Simulation summary

crystal  functional  density of states within about 0.2 eV of the Fermi level [states/eV per atom]  mean Fermi velocity [10⁵ m/s]
1T-titanium diselenide  MS2  0.244  4.013